Computed values

r²SCAN+rVV10 gives CrTeS (space group R-3m) a Fermi-level density of states g(EF) in the presence of SOC of 0.36 per eV per atom.

r2SCAN gives W2CoIr5 (space group Amm2) a Fermi-level density of states g(EF) in the presence of SOC of 0.60 per eV per atom and an E_coh (SOC) of 6.77 eV/atom.

r²SCAN+rVV10 predicts that monoclinic Y₆SiTe₅ (space group C2/m) has a Fermi-level density of states g(EF) in the presence of SOC of 0.48 per eV per atom.

r2SCAN predicts that tetragonal Y₂Ir₃ZnGa₄ (space group P-4m2) has a Fermi-level density of states g(EF) in the presence of SOC of 0.46 per eV per atom.